Simulation summary

wet-etch step in which aqueous F⁻ breaks the Si-O bond of SiH3-OSiH3 (a cluster representing HSQ), extra explicit waters: 3, etchant: 1 M, mechanism: associative
functional: LC-ωPBE-D3(BJ)/SMD//B3LYP-D4
remark: this method missed its lab check; the change with temperature is unreliable; rough, as its top isn't a saddle
per-bond log10 TST rate (rate in s⁻¹) for 1 M etchant at T = 80 °C: 0.2

Al-O bond breaking by H2O2(aq), without O-O scission, in Al2O3 modeled as an AlF2(H2O)-OAl(OH)2(H2O) cluster, with 3 extra explicit water molecules and 1 M etchant, route where the new group first attaches to the metal
functional: LC-ωPBE-D3(BJ)/SMD//B3LYP-D4
remark: this method missed its lab check; the change with temperature is unreliable; the metal has fewer neighbors than in many solids, so may react far more easily than its film; the metal may hold too few waters; ωB97M-V's barriers on metals are below measured ones; forms with a further bridge, which can be much lower, were left out
per-bond log10 TST rate (rate in s⁻¹) for 1 M etchant at T = 80 °C: 4.6